compound, symmetry, method, average volume per atom [Å³ per atom]
trigonal Hg3Zn3S4Se2, No. 156, HSE06, 24